Computed values

formula; space group; case; method; remark; result
gas-phase reaction Ni(MeCp)2 + NH3 → Ni(MeCp)(NH2) + MeCpH; -; -; ωB97M(2)//PBE0-D3(BJ); "not checked against measurements; the barrier from the reactants' complex may be much higher"; activation enthalpy at 298 K (one step, from separated reactants) 165.1 kJ/mol
nickel silicide NiSi; Pnma; MnP-type, b < a < c, (101)[010] shear, all other stress components relaxed; r²SCAN; "this method missed its lab check; not well converged with the k-mesh, so an early peak may not be real"; ratio of the ideal strength to the shear modulus 0.097
gas-phase reaction [NbF5]2 → 2 NbF5; -; -; r²SCAN-D4//PBE0-D3(BJ); not checked against measurements; dissociation enthalpy at 298 K 86.5 kJ/mol
gas-phase dissociative electron attachment e⁻ + Si(iPr)F2 → Si(iPr)F⁻ + F; -; -; B2GP-PLYP-D3(BJ)//ωB97X-D3(BJ); not checked against measurements; thermochemical threshold energy at 0 K 4.74 eV